First-principles data

| Formula | Symmetry | Case | Functional | Result |
|---|---|---|---|---|
| TaW | Imma | (010) surface, 6.8 Å film | LDA | density of states within about 0.2 eV of the Fermi level 0.984 states/eV per atom |
| Li3Ga2 | R-3m, rhombohedral | (0001) slab, t_film = 13.8 Å | MS2 | density of states within about 0.2 eV of the Fermi level 0.380 states/eV per atom |
| TaMoN2 | P-3m1 | - | rev-vdW-DF2 | density of states within about 0.2 eV of the Fermi level 0.402 states/eV per atom; mean Fermi velocity 6.011 10⁵ m/s |
| tetragonal rutile vanadium dioxide | - | - | vdW-DF-cx | density of states within about 0.2 eV of the Fermi level 0.492 states/eV per atom; spin polarisation near the Fermi level 86.92 %; largest spin moment on one atom 0.993 μB |
| AuIn4 | Ccce | (110) surface, 5.7 Å film | PBEsol | density of states within about 0.2 eV of the Fermi level 0.569 states/eV per atom |
| Cu3Al2 | - | (001) slab, roughly 8 Å in thickness, a {210} face of the cubic parent, outermost aluminum substituted with zinc | LDA (VWN) | density of states within about 0.2 eV of the Fermi level 0.367 states/eV per atom |
| LaNiSi | I4_1md, tetragonal | - | RPBE | density of states within about 0.2 eV of the Fermi level 0.765 states/eV per atom |
| RuFe2 | Fmmm, orthorhombic | - | PBE | density of states within about 0.2 eV of the Fermi level 1.049 states/eV per atom; mean Fermi velocity 3.318 10⁵ m/s; spin polarisation near the Fermi level 18.95 %; largest spin moment on one atom 2.649 μB |